Calculations on AgBiOF2 (Cmcm) with r²SCAN yield an electron effective mass along the a axis of 0.46 m₀, an electron effective mass along the c axis of 0.63 m₀ and a m_e*[010] of 0.76 m₀.

Calculations on Cs2SrAs2O6 (R-3m) with r²SCAN yield a conduction-band effective mass parallel to the ab plane of 0.74 m₀ and an electron effective mass along the c axis of 0.91 m₀.